DFT results

We ran PBEsol on r²SCAN+rVV10 geometries on a free-standing (101) film of 6 cation layers cut from tetragonal (P42/nmc) ZrO2 (indexed on a 3.6 × 3.6 × 5.2 Å cell, bare, doped with 1 La for Zr and 1 F for O per 45 Å² cell, dopants in the second cation layer) (remark: not checked against measurements) and found that its solution energy (taking up hexagonal La2O3 and HF and giving off monoclinic ZrO2 and H2O) is -1.118 eV per La and its change on doping in the vacuum-level step (face near the dopants minus far face) is 0.25 eV.
When an M-phase (P21/c) Hf0.5Zr0.5O2 (-111) film with 6 layers of metal ions and vacuum on both sides (Hf and Zr in alternate planes, 2×1 cell, bare, doped with 2 La for Hf and 1 O vacancy per 88 Å² cell, dopants in the middle layers) is calculated with PBEsol on r²SCAN+rVV10 geometries (remark: not checked against measurements), the solution energy (taking up hexagonal La2O3 and giving off monoclinic HfO2) is 0.979 eV per La and the magnitude of the change on doping in the vacuum-level step is 0.30 eV.
We ran LDA on r²SCAN+rVV10 geometries on an unsupported 6-cation-layer HfO2 (001) slab cleaved from the antipolar Pbca phase (indexed on a 10.0 × 5.2 × 5.0 Å cell, bare, doped with 1 La for Hf and 1 interstitial H per 52 Å² cell, dopants in the middle layers) (remark: not checked against measurements; includes a rearrangement of a face) and found that its solution energy (taking up hexagonal La2O3 and H2O and giving off monoclinic HfO2) is -0.038 eV per La and its magnitude of the change on doping in the vacuum-level step is 0.89 eV.
We ran LDA on r²SCAN+rVV10 geometries on a free-standing (110) film of 6 cation layers cut from rutile (P42/mnm) TiO2 (2×1 cell, bare, doped with 1 La for Ti and 1 F for O per 38 Å² cell, dopants in the outermost cation layer) (remark: not checked against measurements) and found that its solution energy (taking up hexagonal La2O3 and HF and giving off rutile TiO2 and H2O) is -0.678 eV per La and its change on doping in the vacuum-level step (face near the dopants minus far face) is -2.56 eV.